Simulation summary

crystal; theory; Ti-Cl bond length in the transition state (breaking bond) [Å]; magnitude of the imaginary vibrational wavenumber at the saddle point, slab kept rigid [1/cm]; transition-state net Bader charge of the adsorbate [e]; ΔZPE‡ (forward) [eV]
Ti(CH3)Cl* → Ti(CH3)* + Cl* on the Si-terminated C54-TiSi2(111) surface; rev-vdW-DF2; 3.42; 103; 0.27; -0.07